Relaxed structures from a DFT study of these cases:
- an O vacancy with added 2 H near the interface of Al2O3 on cation-terminated In0.5Ga0.5As(001)
- an O vacancy near the interface of Al2O3 on cation-terminated In0.5Ga0.5As(001)

They can include metastable forms and reference structures, such as a clean host or a free molecule. Learned potentials proposed many of the starting structures, and made any amorphous part.

A periodic cell (Al58As48Ga28H4In28O97, charge +1, net moment 1 μB), relaxed in r2SCAN:
263
Lattice="11.849 0 0 0 11.7451 0 0.4268 0.5867 31.418" pbc="T T T"
In 6.54 5.619 0.028
In 0.478 0.102 0.092
Ga 9.084 3.11 0.087
O 7.888 10.607 0.138
Ga 2.673 3.289 0.234
In 11.445 6.593 0.301
In 6.134 0.061 0.455
Ga 2.921 9.164 0.882
Ga 8.979 9.273 0.851
As 4.401 4.716 1.508
As 7.665 1.791 1.665
As 10.269 4.679 1.651
As 7.557 7.449 1.749
As 1.714 1.653 1.835
As 1.574 7.446 1.84
As 10.566 10.758 1.896
As 4.452 10.612 2.02
In 0.068 3.198 3.116
In 5.945 3.25 3.077
Ga 9.043 0.343 3.234
Ga 8.91 6.044 3.239
Ga 3.133 6.053 3.191
In 6.028 8.938 3.289
In 0.104 9.09 3.322
Ga 3.036 0.324 3.405
As 1.726 4.595 4.629
As 7.677 10.499 4.628
As 4.501 1.768 4.718
As 10.349 1.806 4.714
As 7.559 4.592 4.69
As 10.335 7.526 4.668
As 4.373 7.554 4.732
As 1.724 10.509 4.793
In 6.076 0.206 6.131
In 0.136 6.084 6.116
Ga 9.002 9.02 6.132
In 11.928 0.273 6.165
Ga 3.077 3.178 6.161
Ga 8.962 3.189 6.186
In 6.017 6.097 6.172
Ga 3.065 9.039 6.232
As 1.725 1.701 7.626
As 7.648 1.671 7.633
As 4.435 4.621 7.635
As 10.377 4.634 7.613
As 1.7 7.542 7.639
As 7.641 7.564 7.616
As 4.47 10.507 7.63
As 10.364 10.48 7.598
Ga 3.089 0.224 9.096
Ga 9.01 0.18 9.085
In 6.046 3.15 9.096
In 11.959 3.154 9.105
Ga 3.08 6.081 9.097
Ga 9.02 6.092 9.089
In 6.043 9.022 9.107
In 11.943 9.019 9.101
As 10.402 1.611 10.54
As 7.67 4.607 10.547
As 1.722 10.476 10.538
As 4.47 1.674 10.56
As 1.713 4.636 10.552
As 4.474 7.507 10.551
As 10.372 7.535 10.579
As 7.648 10.476 10.56
Ga 9.025 3.077 11.984
Ga 3.103 3.177 11.989
Ga 3.082 8.976 11.976
Ga 8.972 8.98 12.041
In 6.087 0.227 12.056
In 6.111 6.09 12.067
In 11.991 6.09 12.081
In 11.984 11.909 12.077
As 1.78 1.697 13.438
As 10.415 4.495 13.427
As 4.478 10.407 13.399
As 7.697 1.67 13.528
As 4.495 4.591 13.471
As 1.753 7.581 13.526
As 10.339 10.419 13.487
As 7.667 7.55 13.583
Ga 3.126 11.883 14.801
Ga 9.028 5.881 14.905
Ga 3.202 6.124 14.938
In 6.032 3.101 15.005
In 12.018 3.098 14.978
In 11.857 8.93 15.013
Ga 9.022 11.878 15.018
In 6.015 9.071 15.052
As 1.57 10.67 16.247
As 1.909 4.561 16.321
As 4.577 1.382 16.367
As 10.471 1.564 16.424
As 7.58 4.604 16.447
As 10.465 7.191 16.396
As 7.594 10.563 16.533
As 4.495 7.526 16.552
Ga 8.744 8.519 17.538
Ga 2.785 9.008 17.513
Ga 3.132 2.852 17.627
Ga 9.066 3.103 17.712
In 6.804 6.806 17.819
In 0.52 6.022 17.945
In 0.46 0.535 18.084
O 1.435 7.882 18.218
In 6.033 0.65 18.564
O 1.612 2.248 18.625
H 8.157 10.737 18.632
O 8.05 1.874 18.698
H 9.97 3.974 18.656
O 4.406 3.35 18.885
H 9.432 8.821 18.892
O 2.584 10.004 19.135
O 4.002 0.827 19.592
O 3.497 5.929 19.589
O 8.312 10.841 19.595
O 0.716 4.842 19.734
Al 4.85 4.877 19.67
Al 1.132 8.746 19.719
O 6.196 6.079 19.75
O 5.501 10.44 19.864
O 11.424 9.572 19.967
O 11.466 12.025 19.974
Al 1.191 3.167 20.063
Al 3.771 10.891 20.123
Al 10.122 10.846 20.217
Al 8.244 1.767 20.441
Al 4.354 2.319 20.567
O 11.864 7.289 20.556
O 6.49 1.476 20.666
Al 6.991 10.158 20.732
O 11.518 2.71 20.849
Al 3.162 6.831 20.978
O 2.333 8.345 21.003
O 2.704 3.179 21.105
O 5.36 3.848 21.056
Al 0.426 5.758 21.202
O 9.452 0.706 21.265
O 8.604 3.346 21.321
Al 6.239 6.889 21.345
O 7.143 8.456 21.344
Al 10.941 8.554 21.443
O 9.504 9.781 21.542
Al 11.394 1.042 21.704
O 3.084 10.735 21.829
Al 10.333 3.476 21.936
Al 6.91 3.879 21.922
O 2.073 5.78 22.017
O 4.588 6.984 22.003
O 4.375 1.286 22.142
O 7.202 11.23 22.122
O 10.954 5.106 22.215
Al 6.088 0.907 22.434
O 1.264 1.103 22.358
O 6.988 5.612 22.364
O 9.859 7.525 22.497
Al 2.156 9.307 22.504
Al 2.815 4.201 22.558
Al 8.463 8.639 22.645
O 0.338 9.139 22.6
Al 2.898 0.518 22.773
Al 9.025 11.401 22.855
O 10.917 11.519 23.04
O 6.7 2.579 23.076
O 10.942 2.392 23.224
O 4.165 4.768 23.539
Al 10.256 6.166 23.537
O 1.464 3.828 23.666
Al 3.822 6.62 23.743
O 2.912 8.166 23.674
Al 1.028 2.106 23.838
O 8.807 1.099 23.934
O 7.59 7.743 23.948
O 8.716 9.947 23.873
Al 11.837 10.31 23.903
Al 7.236 6.053 24.086
O 8.943 5.231 24.241
O 1.799 10.384 24.159
O 6.12 0.505 24.328
O 2.776 1.403 24.332
Al 7.307 1.785 24.511
O 11.743 6.455 24.479
O 5.28 6.78 24.736
Al 1.124 5.194 24.803
Al 10.261 1.673 24.895
Al 2.424 9.029 25.147
O 12.05 1.441 25.223
Al 4.972 4.72 25.199
O 6.754 4.732 25.155
O 2.675 5.894 25.219
Al 8.195 8.948 25.227
O 11.055 9.6 25.31
O 6.36 9.572 25.423
O 9.498 7.582 25.602
Al 8.52 4.146 25.689
O 10.227 3.369 25.78
Al 11.418 7.831 25.779
Al 6.056 11.266 25.809
Al 3.688 1.5 25.863
O 4.584 3.083 25.918
Al 5.415 8.168 25.902
O 7.823 2.514 25.982
O 9.738 0.504 26.276
O 1.011 4.338 26.348
O 1.279 8.317 26.257
O 3.756 8.745 26.253
O 4.549 11.825 26.498
Al 0.729 1.059 26.838
O 8.602 9.7 26.8
Al 10.282 10.528 26.757
O 4.53 5.385 26.906
Al 2.63 5.1 27.04
O 2.383 1.511 27.101
Al 11.389 3.67 27.115
Al 9.392 6.644 27.091
O 11.156 6.568 27.086
O 6.584 7.466 27.081
O 12.093 11.195 27.109
O 8.685 5.052 27.232
O 6.928 12.058 27.18
Al 8.439 1.283 27.348
Al 2.625 8.091 27.635
Al 4.861 3.679 27.708
O 11.535 2.066 27.873
O 1.935 6.445 27.997
Al 5.598 6.341 28.144
Al 7.64 8.815 28.109
O 3.113 3.809 28.209
O 10.849 9.429 28.236
Al 5.429 12.116 28.345
O 4.917 2.095 28.414
O 8.718 2.668 28.49
O 6.249 4.625 28.476
Al 12.127 6.191 28.478
O 8.877 7.44 28.513
O 4.177 7.553 28.455
O 6.081 9.695 28.491
Al 0.389 10.395 28.644
Al 3.085 1.954 28.743
Al 7.985 4.224 28.716
O 11.732 4.486 28.714
O 1.988 9.524 28.713
O 9.244 12.045 28.809
O 3.727 11.906 29.134
Al 10.604 1.346 29.244
Al 10.018 8.459 29.494
Al 5.207 8.558 29.473
O 8.467 9.49 29.575
O 11.461 7.176 29.707
O 6.219 7.116 29.753
Al 3.051 10.482 29.783
Al 8.085 11.155 29.795
O 11.764 11.738 29.754
O 6.533 12.038 29.822
O 1.715 2.111 29.901
Al 0.631 3.513 30.031
O 8.321 4.733 30.43
O 10.881 2.643 30.561
O 4.196 9.387 30.613
H 4.128 3.221 30.672
O 1.495 4.623 31.073
O 10.485 8.801 31.21
O 2.161 10.782 31.267

A periodic cell (Al58As48Ga28H4In28O97), relaxed in r2SCAN:
263
Lattice="11.849 0 0 0 11.7451 0 0.4268 0.5867 31.418" pbc="T T T"
In 6.556 5.608 0.041
In 0.495 0.082 0.111
Ga 9.097 3.094 0.082
O 7.916 10.609 0.119
Ga 2.686 3.289 0.242
In 11.451 6.6 0.309
In 6.157 0.062 0.435
Ga 2.945 9.172 0.899
Ga 8.998 9.277 0.85
As 4.399 4.738 1.518
As 7.661 1.807 1.665
As 10.266 4.689 1.652
As 1.71 1.673 1.844
As 7.559 7.473 1.752
As 1.572 7.474 1.855
As 10.566 10.775 1.907
As 4.464 10.646 2.019
In 0.076 3.233 3.133
In 5.949 3.281 3.093
Ga 9.047 0.38 3.243
Ga 3.136 6.089 3.207
Ga 8.914 6.081 3.248
In 6.04 8.979 3.303
In 0.111 9.124 3.349
Ga 3.046 0.363 3.413
As 1.717 4.651 4.648
As 7.668 10.562 4.645
As 4.493 1.819 4.738
As 10.339 1.86 4.724
As 7.549 4.651 4.701
As 4.367 7.611 4.74
As 10.321 7.581 4.692
As 1.719 10.57 4.807
In 0.131 6.149 6.14
In 6.072 0.274 6.161
In 11.926 0.342 6.183
Ga 3.072 3.244 6.18
Ga 8.96 3.261 6.197
In 6.015 6.168 6.189
Ga 3.064 9.107 6.245
Ga 8.995 9.1 6.154
As 10.355 4.72 7.638
As 7.614 7.667 7.637
As 10.341 10.583 7.627
As 1.701 1.791 7.65
As 7.631 1.771 7.654
As 4.417 4.708 7.654
As 1.683 7.632 7.657
As 4.449 10.589 7.656
Ga 3.067 0.317 9.111
Ga 8.997 0.308 9.116
In 11.942 3.249 9.133
In 6.039 3.259 9.119
Ga 3.064 6.178 9.111
Ga 9.006 6.213 9.096
In 6.026 9.123 9.145
In 11.931 9.123 9.111
As 4.444 1.787 10.567
As 10.358 1.764 10.603
As 1.681 4.756 10.577
As 7.638 4.764 10.568
As 4.432 7.618 10.588
As 10.347 7.664 10.6
As 1.678 10.597 10.567
As 7.627 10.609 10.587
Ga 3.076 3.286 11.985
Ga 9.008 3.3 12.027
Ga 3.032 9.095 11.997
In 11.935 0.28 12.106
In 6.069 0.369 12.065
In 6.077 6.221 12.106
In 11.968 6.227 12.095
Ga 8.967 9.134 12.057
As 1.734 1.831 13.436
As 4.436 10.548 13.387
As 7.638 1.899 13.518
As 4.442 4.718 13.493
As 10.366 4.745 13.533
As 1.687 7.721 13.583
As 7.641 7.719 13.605
As 10.288 10.563 13.564
Ga 3.096 0.285 14.782
Ga 3.125 6.217 14.946
Ga 8.971 0.409 14.974
In 12.014 3.277 14.956
Ga 9.012 6.192 15.046
In 5.99 9.239 15.02
In 5.962 3.253 15.051
In 11.795 9.047 15.108
As 1.59 10.762 16.244
As 4.534 1.482 16.364
As 10.479 1.754 16.395
As 1.843 4.699 16.393
As 7.589 4.754 16.476
As 4.478 7.661 16.491
As 7.417 10.922 16.457
As 10.301 7.546 16.711
Ga 2.764 9.073 17.503
Ga 3.063 2.9 17.603
Ga 9.11 3.241 17.75
Ga 9.064 9.654 17.655
In 6.589 6.771 17.824
H 10.414 10.559 17.843
In 0.352 0.532 18.039
In 0.392 6.099 18.042
O 1.472 7.887 18.214
H 7.588 8.159 18.208
In 6.071 0.567 18.506
O 1.597 2.212 18.607
O 8.163 1.935 18.673
H 9.99 4.172 18.665
O 4.354 3.319 18.89
O 2.596 9.983 19.165
O 8.485 10.292 19.413
O 4.062 0.751 19.563
O 3.519 5.895 19.595
Al 4.842 4.809 19.694
Al 1.187 8.733 19.722
O 0.742 4.778 19.757
O 6.196 5.997 19.767
O 5.546 10.335 19.827
O 11.407 9.412 19.934
O 11.566 11.875 19.986
Al 1.203 3.103 20.057
Al 10.146 10.719 20.12
Al 3.835 10.825 20.125
Al 8.31 1.731 20.393
Al 4.355 2.253 20.527
O 6.567 1.379 20.586
O 11.913 7.192 20.57
Al 7.106 10.003 20.579
O 11.525 2.611 20.822
O 5.388 3.752 21.04
Al 3.188 6.786 20.989
O 2.366 8.3 21.014
O 2.718 3.108 21.113
O 9.473 0.589 21.152
Al 0.475 5.675 21.231
O 8.649 3.282 21.322
O 7.205 8.338 21.322
Al 6.267 6.81 21.358
Al 10.984 8.47 21.454
Al 11.444 0.924 21.645
O 9.59 9.722 21.592
O 3.138 10.676 21.84
Al 10.372 3.393 21.931
Al 6.939 3.791 21.903
O 2.121 5.722 22.042
O 4.616 6.923 22.014
O 7.264 11.103 21.996
O 4.434 1.209 22.095
O 10.996 5.02 22.229
Al 6.152 0.779 22.339
O 1.302 1.037 22.336
O 7.007 5.518 22.363
O 9.886 7.442 22.497
Al 2.197 9.26 22.517
Al 2.846 4.127 22.568
Al 8.491 8.57 22.636
O 0.381 9.074 22.597
Al 2.948 0.479 22.746
Al 9.071 11.283 22.773
O 6.739 2.464 23.017
O 10.96 11.463 23.015
O 10.979 2.331 23.223
O 4.192 4.701 23.543
Al 10.282 6.084 23.532
O 1.481 3.763 23.662
Al 3.831 6.552 23.738
O 2.938 8.108 23.685
Al 1.031 2.038 23.81
O 8.858 0.997 23.862
O 7.601 7.666 23.937
O 8.715 9.881 23.866
Al 11.862 10.251 23.891
Al 7.277 5.971 24.076
O 8.968 5.155 24.237
O 1.818 10.32 24.17
O 2.811 1.364 24.301
O 6.181 12.126 24.26
Al 7.358 1.67 24.438
O 11.758 6.389 24.484
O 5.277 6.709 24.749
Al 1.137 5.124 24.799
Al 10.28 1.594 24.863
O 12.071 1.364 25.205
Al 4.991 4.688 25.208
O 6.773 4.676 25.162
O 2.684 5.828 25.217
Al 8.197 8.884 25.214
Al 2.435 8.965 25.156
O 11.069 9.54 25.297
O 6.363 9.498 25.418
O 9.504 7.525 25.6
Al 8.534 4.068 25.685
Al 3.701 1.464 25.844
O 10.243 3.298 25.779
Al 11.424 7.77 25.777
Al 6.075 11.203 25.775
O 7.851 2.422 25.905
O 4.59 3.048 25.921
Al 5.417 8.101 25.902
O 1.021 4.277 26.346
O 1.284 8.259 26.265
O 3.761 8.681 26.27
O 9.747 12.186 26.253
O 4.571 11.788 26.455
Al 10.289 10.469 26.738
Al 0.742 1 26.823
O 8.605 9.644 26.787
O 4.53 5.345 26.919
Al 2.633 5.047 27.039
O 2.395 1.46 27.081
Al 11.399 3.611 27.111
O 11.158 6.517 27.092
Al 9.393 6.593 27.093
O 6.577 7.416 27.095
O 12.105 11.139 27.108
O 8.686 5.001 27.221
O 6.942 11.995 27.158
Al 8.446 1.234 27.32
Al 2.627 8.036 27.649
Al 4.863 3.634 27.712
O 11.548 2.005 27.866
O 1.935 6.388 28.002
Al 7.634 8.775 28.101
O 3.113 3.753 28.207
Al 5.59 6.302 28.164
O 10.85 9.382 28.227
Al 5.444 12.061 28.323
O 4.925 2.043 28.404
O 8.644 2.628 28.448
O 6.237 4.591 28.494
Al 12.125 6.143 28.489
O 8.876 7.4 28.511
O 4.17 7.506 28.487
O 6.07 9.658 28.478
Al 0.394 10.338 28.642
Al 3.092 1.898 28.728
Al 7.972 4.191 28.712
O 11.734 4.434 28.707
O 1.991 9.469 28.727
O 9.268 12.02 28.798
O 3.734 11.849 29.101
Al 10.653 1.272 29.251
Al 10.013 8.424 29.49
Al 5.21 8.527 29.482
O 8.463 9.462 29.56
O 11.456 7.137 29.712
O 6.231 7.093 29.76
Al 3.056 10.443 29.785
Al 8.103 11.133 29.782
O 11.791 11.676 29.763
O 6.543 11.999 29.806
O 1.725 2.063 29.893
Al 0.646 3.471 30.026
O 8.334 4.711 30.419
O 10.89 2.599 30.547
O 4.207 9.362 30.626
H 4.143 3.218 30.684
O 1.505 4.596 31.05
O 10.493 8.801 31.196
O 2.184 10.776 31.27

A periodic cell (Al58As48Ga28H4In28O97, charge +1, net moment 1 μB), relaxed in r2SCAN:
263
Lattice="11.849 0 0 0 11.7451 0 0.4268 0.5867 31.418" pbc="T T T"
In 6.559 5.6 0.029
In 0.491 0.083 0.093
Ga 9.098 3.089 0.076
O 7.91 10.605 0.114
Ga 2.679 3.285 0.231
In 11.456 6.594 0.3
In 6.155 0.06 0.426
Ga 8.997 9.275 0.837
Ga 2.943 9.171 0.891
As 4.398 4.734 1.511
As 10.267 4.688 1.648
As 7.661 1.802 1.661
As 7.56 7.467 1.742
As 1.708 1.666 1.837
As 1.573 7.47 1.851
As 10.563 10.775 1.898
As 4.463 10.645 2.014
In 0.075 3.228 3.119
In 5.947 3.277 3.08
Ga 9.045 0.376 3.235
Ga 3.137 6.085 3.198
Ga 8.915 6.078 3.24
In 6.04 8.973 3.286
In 0.109 9.121 3.334
Ga 3.044 0.359 3.407
As 1.715 4.646 4.639
As 7.663 10.557 4.638
As 4.489 1.819 4.731
As 10.338 1.86 4.717
As 7.548 4.646 4.693
As 4.366 7.611 4.732
As 10.319 7.583 4.683
As 1.716 10.564 4.801
In 6.07 0.272 6.15
In 0.13 6.147 6.127
Ga 8.992 9.099 6.149
In 11.924 0.34 6.171
Ga 3.069 3.243 6.176
Ga 8.958 3.26 6.192
In 6.014 6.166 6.177
Ga 3.063 9.102 6.24
As 1.697 1.787 7.643
As 7.627 1.767 7.646
As 4.413 4.713 7.646
As 10.352 4.725 7.631
As 1.679 7.628 7.649
As 7.61 7.664 7.629
As 4.445 10.591 7.65
As 10.337 10.586 7.62
Ga 3.063 0.316 9.114
Ga 8.995 0.308 9.117
In 6.038 3.259 9.111
In 11.941 3.25 9.125
Ga 3.061 6.179 9.113
Ga 9.002 6.213 9.099
In 6.024 9.122 9.14
In 11.928 9.121 9.104
As 4.439 1.794 10.56
As 10.355 1.771 10.595
As 1.675 4.756 10.572
As 7.63 4.764 10.563
As 4.427 7.625 10.583
As 10.342 7.67 10.595
As 1.67 10.595 10.563
As 7.622 10.607 10.581
Ga 3.074 3.289 11.994
Ga 9.005 3.303 12.032
Ga 3.023 9.095 12.006
In 11.929 0.284 12.108
In 6.066 0.371 12.066
In 6.074 6.226 12.109
In 11.964 6.229 12.098
Ga 8.963 9.137 12.067
As 1.725 1.836 13.432
As 4.427 10.556 13.381
As 7.631 1.902 13.513
As 4.435 4.728 13.492
As 10.358 4.753 13.53
As 1.679 7.72 13.584
As 7.636 7.721 13.604
As 10.284 10.57 13.564
Ga 3.092 0.292 14.792
Ga 8.964 0.415 14.987
In 12.009 3.284 14.965
Ga 3.117 6.219 14.965
In 5.98 9.244 15.022
In 5.961 3.261 15.057
Ga 9.008 6.195 15.062
In 11.789 9.051 15.121
As 1.583 10.77 16.243
As 4.534 1.491 16.36
As 10.476 1.759 16.396
As 1.832 4.702 16.403
As 7.583 4.758 16.481
As 4.473 7.667 16.492
As 7.402 10.928 16.453
As 10.297 7.551 16.714
Ga 2.759 9.081 17.508
Ga 3.06 2.901 17.616
Ga 9.062 9.67 17.659
Ga 9.105 3.243 17.762
In 6.583 6.777 17.837
H 10.414 10.57 17.806
In 0.351 0.532 18.053
In 0.389 6.105 18.073
O 1.463 7.899 18.208
H 7.583 8.169 18.198
In 6.069 0.565 18.532
O 1.592 2.213 18.61
O 8.163 1.933 18.677
H 9.988 4.183 18.664
O 4.355 3.322 18.89
O 2.592 9.992 19.163
O 8.486 10.302 19.409
O 4.062 0.756 19.557
O 3.514 5.899 19.591
Al 4.837 4.811 19.7
Al 1.179 8.741 19.722
O 0.74 4.777 19.762
O 6.191 6.002 19.768
O 5.55 10.345 19.819
O 11.396 9.416 19.927
O 11.562 11.878 19.993
Al 1.199 3.102 20.066
Al 10.14 10.727 20.138
Al 3.834 10.83 20.127
Al 8.307 1.734 20.4
Al 4.353 2.255 20.534
O 6.564 1.378 20.586
O 11.905 7.189 20.553
Al 7.107 10.005 20.582
O 11.517 2.614 20.82
O 5.387 3.752 21.04
Al 3.184 6.787 20.988
O 2.359 8.301 21.007
O 2.717 3.111 21.112
O 9.469 0.588 21.154
Al 0.471 5.678 21.236
O 8.645 3.284 21.323
O 7.201 8.34 21.318
Al 6.264 6.813 21.362
Al 10.975 8.469 21.448
O 9.582 9.721 21.591
Al 11.439 0.933 21.658
O 3.136 10.674 21.836
Al 10.368 3.398 21.934
Al 6.936 3.794 21.909
O 2.116 5.724 22.04
O 4.611 6.924 22.012
O 7.26 11.105 21.997
O 4.43 1.204 22.092
O 10.992 5.023 22.231
Al 6.148 0.778 22.347
O 1.301 1.039 22.335
O 7.002 5.52 22.363
O 9.882 7.441 22.492
Al 2.193 9.259 22.515
Al 2.842 4.129 22.57
Al 8.487 8.569 22.637
O 0.376 9.073 22.587
Al 2.944 0.473 22.75
Al 9.065 11.284 22.782
O 6.734 2.462 23.018
O 10.954 11.46 23.015
O 10.977 2.324 23.216
O 4.19 4.701 23.54
Al 10.277 6.088 23.537
O 1.477 3.763 23.661
Al 3.829 6.552 23.741
O 2.934 8.106 23.681
Al 1.036 2.037 23.814
O 8.852 1 23.863
O 7.598 7.666 23.934
O 8.712 9.88 23.867
Al 11.858 10.247 23.887
Al 7.271 5.971 24.078
O 8.963 5.153 24.234
O 1.815 10.319 24.161
O 2.81 1.362 24.302
O 6.176 12.126 24.261
Al 7.352 1.672 24.444
O 11.758 6.391 24.481
O 5.277 6.707 24.748
Al 1.135 5.126 24.8
Al 10.279 1.591 24.863
O 12.07 1.364 25.204
Al 4.989 4.684 25.207
O 6.771 4.671 25.159
O 2.685 5.827 25.215
Al 8.194 8.882 25.215
Al 2.434 8.966 25.153
O 11.067 9.538 25.294
O 6.362 9.496 25.418
O 9.503 7.52 25.594
Al 8.532 4.066 25.681
Al 3.699 1.461 25.845
O 10.242 3.295 25.771
Al 11.425 7.77 25.775
Al 6.072 11.199 25.776
O 7.846 2.422 25.913
O 4.588 3.045 25.921
Al 5.415 8.099 25.902
O 9.746 12.183 26.25
O 1.019 4.277 26.346
O 1.284 8.259 26.262
O 3.76 8.682 26.266
O 4.569 11.785 26.458
Al 10.287 10.466 26.737
Al 0.739 0.999 26.823
O 8.606 9.638 26.788
O 4.53 5.341 26.919
Al 2.633 5.045 27.039
O 2.392 1.459 27.082
Al 11.396 3.611 27.106
O 11.157 6.516 27.088
Al 9.392 6.589 27.088
O 6.579 7.413 27.093
O 12.101 11.137 27.105
O 8.69 4.994 27.219
O 6.939 11.993 27.157
Al 8.445 1.228 27.317
Al 2.626 8.035 27.645
Al 4.863 3.632 27.711
O 11.546 2.006 27.865
O 1.935 6.388 28
Al 7.636 8.766 28.101
O 3.113 3.752 28.209
Al 5.591 6.297 28.16
O 10.849 9.379 28.226
Al 5.439 12.061 28.318
O 4.923 2.042 28.405
O 8.671 2.619 28.454
O 6.243 4.585 28.489
Al 12.125 6.141 28.482
O 8.877 7.392 28.509
O 4.172 7.506 28.482
O 6.076 9.655 28.483
Al 0.39 10.34 28.641
Al 3.091 1.897 28.725
Al 7.978 4.182 28.707
O 11.73 4.434 28.704
O 1.987 9.468 28.725
O 9.26 12.006 28.79
O 3.731 11.85 29.102
Al 10.631 1.28 29.241
Al 10.015 8.418 29.486
Al 5.209 8.524 29.479
O 8.464 9.45 29.566
O 11.456 7.131 29.709
O 6.228 7.086 29.759
Al 3.053 10.441 29.779
Al 8.094 11.121 29.774
O 11.779 11.682 29.757
O 6.539 11.997 29.803
O 1.727 2.066 29.896
Al 0.641 3.47 30.019
O 8.333 4.703 30.418
O 10.887 2.599 30.549
O 4.205 9.36 30.623
H 4.148 3.222 30.683
O 1.496 4.593 31.054
O 10.498 8.795 31.196
O 2.18 10.774 31.267
